DFT results

CH3CCH adsorbate on D0₂₃-type ZrAl3(110), Al termination by detailed balance with unit sticking on optB88-vdW//rev-vdW-DF2 (remark: the same calculation in rev-vdW-DF2 missed its lab check on binding energies) → log10 k_des (s⁻¹) at 200 °C -6.9, log10 k_des (s⁻¹) at 300 °C -2.7, log10 k_des (s⁻¹) at 400 °C 0.3
SiF2I2 adsorbed on Ti5Si3(0001) exposing both Si and Ti atoms by detailed balance with unit sticking on rev-vdW-DF2 (remark: this method missed its lab check on binding energies; the program warned about an electronic state; an adsorbate has partly split) → log10 k_des (s⁻¹) at 200 °C -10.8, log10 k_des (s⁻¹) at 300 °C -6.0, log10 k_des (s⁻¹) at 400 °C -2.6
Cu(iPr-amd) adsorbed on Al/Cu-terminated θ-CuAl2(101), iPr-amd: N,N'-diisopropylacetamidinate by detailed balance with unit sticking on r2SCAN+rVV10//rev-vdW-DF2 (remark: the same calculation in rev-vdW-DF2 missed its lab check on binding energies) → log10 k_des (s⁻¹) at 200 °C -33.5, log10 k_des (s⁻¹) at 300 °C -24.2, log10 k_des (s⁻¹) at 400 °C -17.7
EtCpH adsorbed on Al-terminated Ni2Al3(10-11), EtCpH: 1-ethylcyclopentadiene by detailed balance with unit sticking on RPBE//rev-vdW-DF2 (remark: the same calculation in rev-vdW-DF2 missed its lab check on binding energies) → log10 k_des (s⁻¹) at 200 °C 11.3, log10 k_des (s⁻¹) at 300 °C 12.6, log10 k_des (s⁻¹) at 400 °C 13.5
cyclo[CH2CH2CH2CH2CH2CH2] adsorbed on Mo/Si-terminated tetragonal MoSi2(110) by detailed balance with unit sticking on rev-vdW-DF2 (remark: this method missed its lab check on binding energies) → log10 k_des (s⁻¹) at 200 °C 9.0, log10 k_des (s⁻¹) at 300 °C 10.1, log10 k_des (s⁻¹) at 400 °C 10.8
Al(acac)(CH3)2 adsorbed on Pt(111), acac: acetylacetonate by detailed balance with unit sticking on r2SCAN+rVV10//rev-vdW-DF2 (remark: the same calculation in rev-vdW-DF2 missed its lab check on binding energies; a bond is so stretched that an adsorbate may be little more than its pieces; some starts fell apart, so it may be short-lived) → log10 k_des (s⁻¹) at 200 °C -4.3, log10 k_des (s⁻¹) at 300 °C 0.0, log10 k_des (s⁻¹) at 400 °C 2.9
Al(EtCp)(CH3)2 adsorbed on Al/Ru-terminated RuAl(110) by detailed balance with unit sticking on optB88-vdW//rev-vdW-DF2 (remark: the same calculation in rev-vdW-DF2 missed its lab check on binding energies; an adsorbate's ring lies on the surface, and has nearly left its metal) → log10 k_des (s⁻¹) at 200 °C -10.2, log10 k_des (s⁻¹) at 300 °C -4.7, log10 k_des (s⁻¹) at 400 °C -0.9